formula	symmetry	theory	remark	mixing enthalpy with respect to C2/c BaIrO4 and C2/c CaIrO4 [meV per atom]
BaCaIr2O8	C2	optPBE-vdW	doubtful: the cell and its end members may not have kept one structure	19.45